DFT results

rhombohedral Ca₃Al₂O₆(112̄0) surface (space group R3c) by r2SCAN (remark: perhaps lowered by a distortion) -> E_surf 1.65 J/m^2
WOI2Br (space group P42/mnm), (320) surface by r2SCAN -> E_surf 0.04 J/m^2
orthorhombic Sr₂SnBi₂(0 1 0) surface (space group Cmc2₁) by r2SCAN+rVV10 -> E_surf 0.52 J/m^2
orthorhombic SrMgSi(1 0 1) surface (space group Pnma) by r2SCAN -> E_surf 0.72 J/m^2
tetragonal AgCuHgSiS₄(1 0 1) surface (space group I4̄) by r2SCAN+rVV10 -> E_surf 0.53 J/m^2
Sc2Se3 (space group Fddd), (103) surface by r2SCAN+rVV10 -> E_surf 0.62 J/m^2
tetragonal CuIn₅Te₈(2 1 0) surface (space group P4̄) by r2SCAN+rVV10 -> E_surf 0.58 J/m^2
hexagonal ZrTi₂N(101̄0) surface (space group P6₃/mmc) by r2SCAN -> E_surf 1.91 J/m^2
monoclinic Te₂O₅(0 0 1) surface (space group P2₁) by r2SCAN+rVV10 -> E_surf 0.71 J/m^2
monoclinic C₈N₂F₄(0 0 1) surface (space group C2) by r2SCAN+rVV10 -> E_surf 0.02 J/m^2
wurtzite-stannite Cu₂MgSiSe₄(1 2 0) surface by r2SCAN+rVV10 -> E_surf 0.40 J/m^2
cubic ThTl₃(1 1 0) surface (space group Pm3̄m) by r2SCAN -> E_surf 0.87 J/m^2